DFT results

r2SCAN+rVV10 gives EtOH/Ni(111) (clean surface) (coverage 1.20 per nm², intact) a shortest bond from adsorbate O to surface Ni of 2.10 Å and a largest change in C-O bond length on adsorption of 0.027 Å.